According to r2SCAN+rVV10, a Pca2_1 Hf0.5Zr0.5O2(111) ferroelectric capacitor with Pt(111) electrodes under short-circuit boundary conditions (6 cation planes thick, ordered alloy, fcc Pt strained to fit the film, abrupt single-domain model, polarization counted from cubic fluorite, with 1/2 O added for each outermost cation at its top interface, polarized away from the top interface, planes counted from the interface that the polarization points away from) (remark: not checked against measurements; an electrode reconstructed) has an out-of-plane polar cation-anion offset in cation plane 1 of 0.11 Å, an out-of-plane polar cation-anion offset in cation plane 2 of 0.13 Å, an out-of-plane polar cation-anion offset in cation plane 3 of 0.13 Å, an out-of-plane polar cation-anion offset in cation plane 4 of 0.14 Å, an out-of-plane polar cation-anion offset in cation plane 5 of 0.13 Å and an out-of-plane polar cation-anion offset in cation plane 6 of 0.19 Å.

At the r2SCAN+rVV10 level, (0001)-oriented wurtzite AlN between shorted (110)-oriented tungsten electrodes (8 cation planes thick, bcc W strained to fit the film, abrupt single-domain model, polarized from bottom to top, with one N vacancy in the outermost layer at the top interface, one per 42 Å², neutral cell, planes counted from the interface that the polarization points away from) (remark: not checked against measurements) shows an out-of-plane polar cation-anion offset in cation plane 1 of 0.60 Å, an out-of-plane polar cation-anion offset in cation plane 2 of 0.59 Å, an out-of-plane polar cation-anion offset in cation plane 3 of 0.60 Å, an out-of-plane polar cation-anion offset in cation plane 4 of 0.60 Å, an out-of-plane polar cation-anion offset in cation plane 5 of 0.60 Å and an out-of-plane polar cation-anion offset in cation plane 6 of 0.60 Å.